Simulation summary

DFT (r2SCAN) gives Si: the Si(001) surface with 6 O added, structure 6d1ec9 an E − E_start of -8.18 eV.